Simulation summary

* V5Si3 (110) contact to Ag2BaGeS4 (001), fit 2: r2SCAN+rVV10 with HSE06 band edges (remark: this method failed a lab check: a barrier's change between two metals on one substrate) electron barrier 0.575 eV, hole barrier 1.05 eV